Relaxed structures from a DFT study of a free-standing (112) film of 8 cation layers cut from tetragonal (P42/nmc) Hf0.5Zr0.5O2; indexed on a 3.6 × 3.6 × 5.2 Å cell, Hf and Zr in alternate planes, at +1.5% biaxial strain, bare

They can include metastable forms, forms that only their symmetry keeps from distorting, and reference structures, such as a clean host or a free molecule. Many lattices were held, and may come from another functional. Learned potentials proposed many of the starting structures, and made any amorphous part.

A film (8 Hf, 32 O and 8 Zr atoms), relaxed in r2SCAN+rVV10:
48
Lattice="5.1384 0 0 0 7.3521 0 0 0 26.9" pbc="T T F"
O 1.234 2.195 6.981
O 4.081 5.106 6.989
O 3.684 2.298 7.164
Zr 2.426 0.581 7.408
Hf 2.52 3.957 7.471
O 1.592 5.982 7.498
O 4.264 0.188 8.261
Hf 5.021 2.162 8.693
Zr 4.985 5.666 8.694
O 1.135 3.857 9.048
O 1.66 0.963 9.169
O 3.696 3.921 9.168
O 4.273 1.579 10.542
O 1.165 6.031 10.537
O 3.715 6.146 10.66
Zr 2.41 4.308 10.858
Hf 2.466 0.451 11.003
O 1.736 2.441 11.413
O 4.306 3.998 11.864
Hf 5.019 5.966 12.317
Zr 5.005 2.169 12.444
O 1.156 0.286 12.645
O 3.735 0.427 12.745
O 1.688 4.856 12.751
O 4.256 5.424 14.148
O 1.165 2.501 14.154
O 3.725 2.642 14.253
Zr 2.436 0.758 14.454
Hf 2.45 4.315 14.581
O 1.735 6.282 15.033
O 4.306 0.487 15.484
Hf 5.034 2.477 15.895
Zr 4.979 5.972 16.041
O 1.145 4.134 16.238
O 1.704 1.349 16.357
O 3.734 4.25 16.362
O 4.229 1.965 17.729
O 1.127 6.361 17.73
O 3.705 6.423 17.851
Hf 2.452 0.767 18.204
Zr 2.416 4.614 18.205
O 1.694 2.741 18.635
O 4.164 4.298 19.398
Hf 5.089 6.325 19.428
Zr 4.995 2.347 19.49
O 1.115 0.631 19.733
O 3.804 0.733 19.919
O 1.513 5.176 19.909

A film (8 Hf, 32 O and 8 Zr atoms), relaxed in r2SCAN+rVV10:
48
Lattice="5.1384 0 0 0 7.3521 0 0 0 27.9" pbc="T T F"
O 2.133 1.957 6.993
O 0.802 6.256 7.649
O 3.363 5.677 7.655
Zr 2.297 0.181 7.808
O 4.555 2.614 7.801
Hf 2.925 3.669 7.822
O 3.71 0.42 9.327
O 1.633 3.492 9.32
Zr 4.86 6.06 9.263
O 1.174 0.57 9.611
Hf 5.11 2.282 9.649
O 4.02 4.181 9.712
O 1.012 5.558 10.885
O 3.699 2.121 11.17
Hf 2.437 0.522 11.327
Zr 2.481 4.105 11.253
O 3.551 6.142 11.407
O 1.146 2.496 11.561
O 0.848 0.261 12.63
Hf 5.114 5.817 12.754
O 3.954 4.003 12.879
Zr 4.924 2.138 13.13
O 3.405 0.752 13.242
O 1.504 4.547 13.229
O 4.292 5.923 14.64
O 1.053 1.985 14.736
Hf 2.832 4.472 14.8
O 3.772 2.613 15.064
Zr 2.634 0.753 15.155
O 1.757 6.3 15.289
O 1.465 4.062 16.33
O 4.162 0.468 16.555
Zr 0.167 6.1 16.591
Hf 0.116 2.489 16.67
O 4.043 4.49 16.716
O 1.552 1.012 17.058
O 3.713 2.399 18.182
Zr 2.638 4.301 18.28
O 1.426 6.041 18.328
Hf 2.88 0.544 18.643
O 0.928 3.131 18.573
O 4.006 6.169 18.612
Zr 4.842 2.919 20.133
O 3.168 3.909 20.134
Hf 0.303 6.465 20.06
O 1.736 0.459 20.218
O 4.324 0.882 20.243
O 0.44 4.699 20.907
